According to r²SCAN, an O atom (bonded to 2 Ga and 1 Zn; 3.83 Å from the defect) at interstitial H (charge -1; as a hydroxyl; nearest metals Ga at 2.3 Å, Zn at 2.5 Å, Ga at 2.7 Å, Ga at 2.8 Å and Zn at 3.0 Å) in amorphous InGaZnO₄ with a low mass density of 4.75 g cm⁻³ (remark: such values missed their lab check; a learned potential made the glass; it may ionize in a larger cell; metals trap two of the electrons, and in HSE06 such forms are almost never as stable as charge +1; includes a lasting rearrangement of the glass) has a ¹⁷O NMR quadrupolar coupling parameter C_Q of 5.59 MHz and an asymmetry parameter η of the electric field gradient tensor of 0.82. According to r2SCAN+rVV10, the reaction O-H* + Ti(NMe2)4 → O-Ti(NMe2)3* + HNMe2 (Ti(NMe2)4 = tetrakis(dimethylamido)titanium) at a full inhibitor layer of acetic acid (bound by AcOH + OH* → C2H3O2* + H2O; 3.4 per nm²) on amorphous SiO2 with 4.1 OH per nm² (1.45 nm² cell) (remark: not checked against measurements; from a constrained structure, not a true saddle; one patch of a glass that a learned potential made; the slab has a lower form) has a saddle-point energy relative to the isolated reactants of 0.14 eV, a surface reaction barrier starting from the adsorbed state of 0.88 eV and a TS energy on the inhibited surface relative to that on the uninhibited surface, each at its best site of 1.51 eV.